First-principles data

* Sr2ScBiO6 [R-3]: PBEsol (remark: without LO-TO splitting) ω_max(Γ) 695 cm-1